DFT results

[BEEF-vdW] YPt₂GaSi (100) (No. 129), thickness t = 6.2 Å: workfunction = 4.3 eV
[DFT-PBEsol] CoPt₄ (110) (No. 87), thickness t = 8.6 Å: magnetic moment = 0.6 μ_B/atom
[DFT-r2SCAN] Ag₂GaBO₄ (No. 82), substitutional zinc impurity at the gallium site, 1/5 substitution: total spin magnetic moment of the cell = 1 Bohr magnetons, largest on-site spin moment = 0.074 Bohr magnetons
[r²SCAN+rVV10] Ta3VN4 (P-6m2), neutral V vacancy, 32-atom cell, from the pure elements (remark: doubtful: it includes the strain energy of another functional's geometry): formation energy = 4.3 eV
[DFT-PBEsol] Ge2SnTe4 (C2/m), (110) surface, 7.7 Å film: D(E) averaged from about 0.2 eV below to about 0.2 eV above EF = 0.343 states/eV per atom
[rev-vdW-DF2] Zr₂AuGe₂ (No. 127) (remark: doubtful: it includes the strain energy of another functional's geometry): formation energy from the elements = -0.6 eV atom⁻¹
[optB88-vdW] SrAu₂Ag₂ (100) (No. 139), thickness t = 6.2 Å (remark: doubtful): D(E) averaged from about 0.2 eV below to about 0.2 eV above EF = 0.361 states/eV per atom
[DFT-r2SCAN] Mo6PtAl (P-4m2), neutral Pt vacancy, 32-atom cell: D(E) averaged from about 0.4 eV below to about 0.4 eV above EF = 0.700 states/eV per atom